| formula | space group | theory | result |
|---|---|---|---|
| orthorhombic TaW | Cmmm | r2SCAN | resistivity times mean free path along worst axis 6.66 ×10⁻¹⁶ Ω m² |
| triclinic Na4VO4 | P-1 | r²SCAN+U | electron effective mass 0.81 m_e |